Formula	Space group	Case	Functional	Result
φ-AgIn<sub>2</sub>	-	-4.5% (110) biaxial strain, out-of-plane dimension fixed	DFT-PBEsol	density of electronic states g(E) within roughly 0.2 eV on either side of the Fermi level 0.358 states/eV per atom; strain-induced change in total energy 44.03 meV per atom; average in-plane stress (tensile positive) -8.326 GPa
TaZrS3Te	P3m1	-	HSE06+D3(BJ)	second-order elastic constant C<sub>33</sub> 72.88 GPa; second-order elastic constant C<sub>44</sub> 9.38 GPa; Poisson's ratio (Voigt–Reuss–Hill average) 0.306
Al1 Ga1 In1 P3	P3m1, #156	-	PET-OMAD-S (machine-learned potential)	softest optical mode frequency at q = 0 (negative if unstable) 52.51 cm⁻¹; average κ<sub>L</sub> at 300 K 31.04 W/(m K); κ<sub>ph</sub>(300 K) perpendicular to the c axis 35.70 W/(m K); lattice thermal conductivity parallel to c (300 K) 21.72 W/(m K); directionally averaged lattice thermal conductivity at 300 K without isotope scattering 31.50 W/(m K)
N2 Ta3 V1	P3m1, #156	-	WC	density of electronic states g(E) within roughly 0.2 eV on either side of the Fermi level 0.445 states/eV per atom